Computed values

compound  case  theory  remark  energy change on moving a substitutional solute atom from bulk CuAl2 to the TaN fracture surface [eV]
Cl substituting for Al at the metastable form of the coincidence interface of Al-terminated θ-CuAl2(001) with Ta-terminated WC-type TaN(0001)  1 solute per 1.08 nm², 3:15 surface unit cell match, twist angle 15°, TaN strain 0.1% and -3.7%  r2SCAN  not checked against measurements; an idealized interface, with no sites tried inside the TaN; the clean interface may be only metastable; the fracture surfaces are metastable; the host has moments that may be an artifact; the conductor would break within itself first  -5.06